Simulation summary

Formula & System & Method & Remark & Binding energy (positive if bound) relative to interstitial H 4.8 Å into the 4H-SiC (Fermi level at the VBM of 4H-SiC) [eV] & Binding energy (positive if bound) relative to interstitial H 4.8 Å into the 4H-SiC (Fermi level at mid-gap of 4H-SiC) [eV] & Binding energy (positive if bound) relative to interstitial H 4.8 Å into the 4H-SiC (Fermi level at the CBM of 4H-SiC) [eV] \\
\hline
a Si dangling bond (backed by three C) with added H near the interface of Al2O3 on 4H-SiC(0001) & 0.9 Å into the 4H-SiC from interface 1, the Si face, (0001), of 4H-SiC against Al2O3 & HSE & one site in one model; a lower structure may be missing; this method missed its lab check & 0.40 & 3.54 & 1.86 \\